crystal	space group	functional	electron band mass [m₀]
Al5InN2P4	Pm	r²SCAN	0.25
Cd6S5Se	P1	BLYP+D3	0.12